r2SCAN0 run on RaBa2Cl6 in Immm, No. 71 finished: theoretical minimum direct band gap = 7.83 eV, calculated density = 3.91 g/cm3, E_hull (compound itself excluded from the hull) = 2 meV/atom
DFT-HSE06 run on CsLiCl2 in P4/nmm, No. 129 finished: theoretical minimum direct band gap = 6.62 eV, calculated density = 3.02 g/cm3, E_hull (compound itself excluded from the hull) = 14 meV/atom